Within r²SCAN with HSE06 band edges, Re incorporated on the Li sublattice in trigonal LiNbO3 (optimal growth conditions for doping, Re at 0 eV and Li at -2.56 eV on a chemical-potential scale where the pure elements are 0) (remark: an unsure finite-size correction; not checked against measurements) is found to have a formation energy in the +6 charge state with the Fermi level at the valence band maximum of -15.81 eV and a formation energy in the +5 charge state with the Fermi level at the valence band maximum of -13.77 eV. Within rev-vdW-DF2 on r²SCAN+rVV10 geometries, the reaction La-O + HF → La-F + H-O of one molecule with one La-O bond in amorphous La2Hf2O7 (at one 2.43 Å bond picked for a low transition state, with the attacked La bonded to 5 O, and the leaving O to 1 Hf and 2 La at angles of 118° and 129° to the bond) (remark: the same calculation in r2SCAN+rVV10 missed its lab check on reaction energies; a learned potential made the glass; other bonds change too; the search is unsure in glasses with a metal; the molecule falls apart with no barrier; the attacked bond doesn't fully break) is found to have a reaction energy ΔE referenced to the isolated molecule and the bare glass, negative if favorable of -1.59 eV. the gas-phase ion-pair formation e⁻ + LaPhCl2 → LaPhCl⁺ + Cl⁻ + e⁻ was studied in PBE0-D3(BJ)//ωB97X-D3(BJ) (remark: not checked against measurements), where its 0 K thermochemical threshold energy equals 7.01 eV. A free-standing 0.64 nm diameter [100] nanowire of PdSi (Pnma) (12 atoms per repeat, as Pd6Si6, 300 K, current along the wire) was studied in PBEsol on rescaled r²SCAN geometries (remark: not checked against measurements; gapped, so only thermal carriers conduct and the value is very unsure), where its G_ball equals 1.15 G₀, its specific ballistic conductance G_b/A equals 0.284 ×10¹⁵ S/m², its ballistic G/A as a fraction of the bulk value equals 0.470 and its electrical conductivity normalized to the bulk value for the same constant relaxation time equals 0.132. subsurface interstitial F under the stepped Ir(211) surface (the most weakly bound atom of an adsorbed layer of 5.5 F atoms/nm² (4 per cell), with the others left on the surface, most stable site up to 2.15 Å deep) was studied in r²SCAN+rVV10 on rescaled rev-vdW-DF2 geometries (remark: the same calculation in rev-vdW-DF2 missed its lab check on pure metals; a host atom moved far off its site; metastable, as a structure with a displaced host atom lies lower), where its relative energy vs. surface F equals 4.88 eV. Within LAK with a full core hole on r²SCAN geometries, an O atom (neighbours Ga at 1.93 Å (which has 4 O), Zn at 1.97 Å (4 O), Ga at 2.00 Å (4 O), In at 2.21 Å (5 O); 2.47 Å from the defect) at an O vacancy (charge +2; the missing O was bonded to 2 In, 1 Ga and 1 Zn; nearest metals Ga at 2.0 Å, In at 2.1 Å, Zn at 2.2 Å, In at 2.2 Å and In at 3.4 Å) in amorphous indium gallium zinc oxide with an atomic ratio of In:Ga:Zn = 3:2:1 (remark: such values missed their lab check; a learned potential made the glass) is found to have a ΔE_onset (O K-edge XAS, relative to the same atom without the defect) of 0.25 eV and a shift in the center of gravity of the O K-edge absorption relative to the same atom without the defect of -0.11 eV. Within r2SCAN meta-GGA, a Ga atom (bonded to 5 O; 2.46 Å from the defect) at interstitial H (charge +1; as a hydroxyl; nearest metals Ga at 2.5 Å, Ga at 2.5 Å, Ga at 2.7 Å, Ga at 2.9 Å and Ga at 3.1 Å) in a-Ga2O3 (remark: not checked against measurements; a learned potential made the glass; without the cell's charged background, about 0.2 eV higher per unit of positive charge; with the core hole its sign may differ) is found to have a ΔE_B(Ga 1s, initial state) with respect to the pristine-film Ga average of 0.07 eV and an initial-state ΔBE(Ga 1s) vs. the same atom without the defect of 0.42 eV. Within r²SCAN+rVV10, the W(110)/wz-Al0.67Sc0.33N(0001)/W(110) heterostructure under short-circuit conditions (8 cation planes thick, ordered alloy with zigzag chains of the rarer cation, bcc W strained to fit the film, abrupt single-domain model, with 1/3 N removed for each outermost cation at its top interface, polarized toward the top interface, planes counted from the interface that the polarization points away from) (remark: not checked against measurements) is found to have a LDOS at E_F (cation plane 1) of 0.051 per eV per cation, a LDOS at E_F (cation plane 2) of 0.0049 per eV per cation, a LDOS at E_F (cation plane 3) of 0.00069 per eV per cation, a LDOS at E_F (cation plane 4) of 0.00016 per eV per cation, a LDOS at E_F (cation plane 5) of 0.00045 per eV per cation and a LDOS at E_F (cation plane 6) of 0.0038 per eV per cation. An In atom (bonded to 6 O; 3.68 Å from the defect) at an O vacancy holding one H (charge +1; as H on metal; the missing O was bonded to 1 In and 2 Zn; nearest metals Zn at 1.9 Å, Zn at 2.0 Å, In at 2.3 Å, Zn at 2.8 Å and Zn at 3.1 Å) in amorphous indium gallium zinc oxide with an atomic ratio of In:Ga:Zn = 5:1:6 was studied in r2SCAN meta-GGA (remark: such values missed their lab check, which had only other elements; a learned potential made the glass; includes a lasting rearrangement of the glass), where its C_Q(¹¹⁵In) equals -82 MHz and its η_Q equals 0.25. Within transition-state theory on rev-vdW-DF2//r²SCAN+rVV10, the etch step (*Ge)2(*GeBr)GeBr + H2O(g) → (*Ge)2(*GeBr)Ge(OH) + HBr(g) (H2O replacing Br) on Ge(100)-(2×1), with one Br on each dimer atom (1.28 nm² cell) (remark: r2SCAN+rVV10 missed its lab check on barriers) is found to have a decadic logarithm of the barrier-crossing frequency per vacant site in s⁻¹ from the gas at 1 Torr and 25 °C of -7.2, a decadic logarithm of the barrier-crossing frequency per vacant site in s⁻¹ from the gas at 1 Torr and 250 °C of -3.3, a decadic logarithm of the barrier-crossing frequency per vacant site in s⁻¹ from the gas at 1 Torr and 600 °C of -1.1, a log10 of the rate constant in s⁻¹ for reaction from the adsorbed state at 25 °C of -3.8, a log10 of the rate constant in s⁻¹ for reaction from the adsorbed state at 250 °C of 3.0 and a log10 of the rate constant in s⁻¹ for reaction from the adsorbed state at 600 °C of 6.6. the elementary step Ni(CO)4* ⟶ Ni(CO)3* + CO* on NiSi2(111) (Si termination) precovered with 5.2 CO/nm² (1.15 nm² surface supercell) was studied in harmonic transition-state theory on r²SCAN+rVV10//rev-vdW-DF2 (remark: the same calculation in rev-vdW-DF2 missed its lab check on clean surfaces' barriers; the surface itself rearranges; may be too fast, as any rise to the separated fragments isn't counted), where its log10 k_fwd (s⁻¹) at 200 °C equals 6.1, its log10 k_fwd (s⁻¹) at 300 °C equals 7.0 and its log10 k_fwd (s⁻¹) at 400 °C equals 7.7. Within rev-vdW-DF2, the splitting of surface-bound Si3H8 into surface-bound SiH3SiH2SiH2 and one hydrogen adatom on the Si termination of C54-TiSi2(111) precovered with CH3CH(CH3)O at an areal density of 4.4 nm⁻² (1.36 nm² surface supercell) (remark: this method missed its lab check on clean surfaces' barriers; the layer has a lower arrangement that the search missed; the saddle has no imaginary mode on a rigid slab; the surface itself rearranges; counts from the reactant's rearranged layer; the top may be too high, as its layer is in a higher form than the reactant's; the search may have missed a lower arrangement of the layer; the barrier may be too low, as DFT didn't follow the whole path; it binds differently on the clean surface) is found to have a transition-state energy relative to that on the clean surface, both referenced to the gas phase of 2.30 eV. Within HSE06 on r²SCAN geometries, an H atom (neighbours In at 1.86 Å (which has 4 O), In at 1.97 Å (5 O); nearest O at 2.58 and 2.58 Å) at interstitial H (charge -1; as H on metal; nearest metals In at 1.9 Å, In at 2.0 Å, Ga at 3.2 Å, Ga at 3.2 Å and In at 3.5 Å) in amorphous indium-gallium oxide (1:2 In:Ga) (remark: such values missed their lab check, which had only other elements; a learned potential made the glass; usually not the lowest form at this charge; includes a lasting rearrangement of the glass) is found to have a C_Q(²H) of 0.042 MHz and a η_Q of 0.54. Within HSE06-D3(BJ)//r²SCAN+rVV10, the reaction Ga(CH3)2* + H* → GaCH3* + CH4(g) (elimination from an adsorbed fragment; the group's CH3 leaves with the other site's H, and its Ga atom bonds to that site) at two bonded surface atoms (Si-Ga(CH3)2 and Si-H) on otherwise passivated Si(110):H surface (1.25 nm² surface cell) (remark: not checked against measurements) is found to have an activation energy of 2.11 eV and a ΔE‡_rev (adsorbed products → TS) of 1.21 eV. An F atom (in F4W; bonded to W, and to Al of the surface; one of 3 alike) of the adsorbed product of the step WF5* → WF4* + F* (earlier: WF6 dissociates at its bond to F) on adsorbate-free Al (111) facet (adsorbate coverage of 0.91 per nm²) was studied in RPBE ΔSCF on r²SCAN+rVV10 geometries (remark: its lab check passed, but had no case like this; not fully relaxed in its magnetic state; may be in another magnetic state; the product may have lower forms), where its binding energy of the F 1s photoemission line (zero at the Fermi level, calibrated using one measured line) equals 685.47 eV. an N dangling bond (backed by three Ga) with O in place of the N near the interface of Al2SiO5 on GaN(0001) (1.3 Å into the GaN from interface 2, the N face, (000-1), of GaN against Al2SiO5) was studied in r2SCAN meta-GGA (remark: one site in one model; shallow levels aren't counted), where its stable charge state q for E_F anywhere in the GaN band gap equals 0.00 e.